First-principles data

formula  space group  system  functional  remark  density of electronic states g(E) within roughly 0.2 eV on either side of the Fermi level [states/eV per atom]
Au$_{12}$Ge(001) surface  #204  thickness t = 3.8 Å  HISS  doubtful  0.331
Ta$_2$W(001) surface  #139  thickness t = 19.5 Å  WC  -  0.889